normal Al-Sn bond close to the amorphous Al2O3/SnO(001) interface, 0.7 Å into the SnO from interface 1, total charge 0, reaction: Al-Sn + HF → Al-F + H-Sn; r²SCAN+rVV10 (remark: one path at one site in one model; may include a change elsewhere in the stack; the end differs between HSE06 and r2SCAN; not checked against measurements); reaction energy (negative = exothermic): 0.03 eV
tetragonal BaTiO3 (P4mm), Mn incorporated on the Ba sublattice; HSE06 (remark: the perfect host is probably unstable at 0 K; less sure for a partly filled d or f shell; a charge may not be stable; the host's gap is unsure; this method missed its lab check); trap level Et − Ev (0/-): 3.28 eV; trap depth Ec − Et (0/-): 0.07 eV
tetragonal (P42/nmc) HfO2 with Mg on 3.12% of the cation sites, compensating vacancies on 1.56% of the O sites and uncompensated vacancies on 1.56% of the O sites, stress-free, one quasi-random Hf31MgO62 cell; PBEsol (remark: not checked against measurements; the tetragonal cell is distorted, and is tetragonal only on average); shortest pseudocubic lattice parameter: 5.047 angstrom; length of the middle pseudocubic axis: 5.048 angstrom; pseudocubic long-axis length: 5.152 angstrom
ZrN (Fm-3m), under a constant hydrostatic tension of 2 GPa, in tension along [111], other stresses relaxed, stress and strain counted from the hydrostatic state; PBEsol (remark: past the first instability in r2SCAN); true stress at 35% elongation: 86.7 GPa; true stress at 37.5% elongation: 88.7 GPa; true stress at 40% elongation: 89.9 GPa; true stress at 42.5% elongation: 90.5 GPa; true stress at 45% elongation: 89.8 GPa; true stress at 47.5% elongation: 88.1 GPa
HCOO on CO/Ir(211) at a precoverage of 9.1 CO/nm², surface cell area 1.09 nm²; RPBE//rev-vdW-DF2 (remark: the same calculation in rev-vdW-DF2 missed its lab check on clean surfaces); ΔE_form with H2O, CH4 and H2 gases as the energy reference: 2.71 eV; shift in adsorption energy vs. the clean surface (positive if weaker): 1.53 eV
amorphous 2:1:3 indium-gallium-zinc oxide, Ga atom (bonded to 4 O; to 5 O without the defect; 2.34 Å from the defect) at an O vacancy holding one H (charge +1; as H on metal; the missing O was bonded to 1 In, 1 Ga and 2 Zn; nearest metals Zn at 1.8 Å, Zn at 1.9 Å, In at 2.2 Å, Ga at 2.3 Å and Zn at 3.4 Å); LAK on r²SCAN geometries (remark: such values missed their lab check; a learned potential made the glass); ⁷¹Ga quadrupolar coupling constant C_Q: -18.8 MHz
a-GaZnO (Ga:Zn = 1:1), H atom (of a hydroxyl; nearest O at 0.984 and 1.83 Å; its O has Ga at 1.85 Å (which has 4 O), Zn at 1.97 Å (4 O)) at interstitial H (charge +1; as a hydroxyl; nearest metals Ga at 2.4 Å, Zn at 2.5 Å, Ga at 2.6 Å, Zn at 3.1 Å and Zn at 3.1 Å); HSE06 on r²SCAN geometries (remark: such values missed their lab check, which had only other elements; a learned potential made the glass; includes a lasting rearrangement of the glass); ²H QCC (C_Q): 0.233 MHz; EFG tensor asymmetry: 0.08
a C dangling bond (backed by three C, a C on a Si site of the top layer) with As in place of the C near the interface of SiO2 on the polar faces of 4H-SiC (model 4), 1.1 Å into the 4H-SiC from interface 1, the Si face, (0001), of 4H-SiC against SiO2; HSE06 (remark: one site in one model; this method missed its lab check); A_iso(75As) of the atom with the highest spin population, q = +1: 978.6 MHz
WO2F2* dissociation into WO2F* and F* on the Si-terminated (112) surface of tetragonal WSi2 with 4.8 preadsorbed O atoms per nm², surface cell area 1.24 nm²; optB88-vdW//rev-vdW-DF2 (remark: the same calculation in rev-vdW-DF2 missed its lab check on clean surfaces' barriers; the barrier may be too high, as the path starts above the reactants' lowest state; the saddle has no imaginary mode on a rigid slab; the surface itself rearranges; any barrier to entering the layer is left out); apparent activation energy relative to the gas-phase reactant: -2.99 eV
ZnO (zinc oxide), Mg incorporated on the Zn sublattice paired with Cu incorporated on the Zn sublattice, charge 0, spin 1/2, about C1 symmetry, nucleus: O with 4 Zn at 1.97 to 1.98 Å, 4.94 Å from the atom with the most spin; HSE06; a_iso(¹⁷O): -1.29 MHz; uniaxial hyperfine constant b of the oxygen-17 nucleus (A∥ = a + 2b): -0.56 MHz; ¹⁷O NQCC: -0.24 MHz; asymmetry parameter of the electric-field-gradient (EFG) tensor: 0.52; local spin population from Voronoi analysis: 0.003 electrons; PAW-sphere p spin population of the atom: 0.002 electrons
water-induced Zr–O bond scission in aqueous Zr(OH)3-OZr(OH)3 (a molecular model of ZrO2), no further explicit waters, etchant at 1 mol/L, hydrolysis; ωB97M-V/C-PCM//B3LYP-D4 (remark: this method missed its lab check; the metal has fewer neighbors than in many solids, so may react far more easily than its film; the metal may hold too few waters; ωB97M-V's barriers on metals are below measured ones; forms with a further bridge, which can be much lower, were left out); Gibbs free energy barrier at 25 °C (largest rise from the reactants or any preceding minimum): 72.7 kJ/mol; log10 of the reaction rate per bond in 1/s from the Eyring equation for pure water at 25 °C: 0.1
ordered Hf0.5Zr0.5O2 (Pc), Y incorporated on the Zr sublattice paired with Sc incorporated on the Hf sublattice, ordered alloy, lowest-energy configuration for each charge state; DD-r²SCAN (remark: not checked against measurements); lowest principal value of the force dipole tensor at defect charge q = 0 (positive when it dilates the crystal): 8.0 eV; middle principal value of the elastic dipole tensor Pij at q = 0 (positive = expands the crystal): 17.9 eV; largest principal value of the elastic dipole tensor in charge state 0 (positive for lattice expansion): 20.5 eV